* orthorhombic InAl4N5 (010) (Cmc21): r²SCAN E_vac − E_VBM 5.49 eV
* tetragonal Al3BN4 (110) (I-42m): r²SCAN E_vac − E_VBM 5.60 eV
* monoclinic LaMgSiO4F (100) (C2/c): r²SCAN+rVV10 E_vac − E_VBM 6.62 eV
* orthorhombic AlCrTa2O8 (010) (Imm2): r²SCAN E_vac − E_VBM 6.52 eV
* trigonal La3O4 (01-13) (P-3m1): r²SCAN E_vac − E_VBM 1.77 eV
* rock-salt MgSe (Fm-3m), (100) surface: r²SCAN+rVV10 E_vac − E_VBM 5.53 eV
* trigonal SrIr2O6 (10-11) (P-31m): r²SCAN E_vac − E_VBM 5.30 eV
* tetragonal La2O3 (112) (P-4m2): r²SCAN E_vac − E_VBM 3.98 eV
* GaS (C2/m), (20-1) surface: r²SCAN+rVV10 E_vac − E_VBM 6.09 eV; vs measured: GaS (P63/mmc): ionisation energy = 6.5 eV
* orthorhombic ZnGeN2 (100) (Pna21): r²SCAN E_vac − E_VBM 5.61 eV
* monoclinic TiGeO4 (11-1) (P2/c): r²SCAN E_vac − E_VBM 7.66 eV
* hexagonal Mg3ZnO4 (0001) (P63/mmc): r²SCAN+rVV10 E_vac − E_VBM 5.25 eV
* orthorhombic CuO2 (001) (Pbca): r²SCAN+U+rVV10 E_vac − E_VBM 5.86 eV
* Dy2Ge2O7 (Fd-3m), (211) surface: r²SCAN (remark: 4f levels left out) E_vac − E_VBM 6.06 eV
* tetragonal SiPoO4 (100) (I41/amd): r²SCAN E_vac − E_VBM 7.62 eV
* tetragonal Sr3P2O (100) (P4/mbm): r²SCAN+rVV10 E_vac − E_VBM 2.46 eV